Simulation summary

Within DFT-HSE06, AuLi2PO4 (Pmn21) is found to have a calculated least direct gap of 4.61 eV, a density of 5.29 g/cm³ and an energy above competing phases of 136 meV/atom.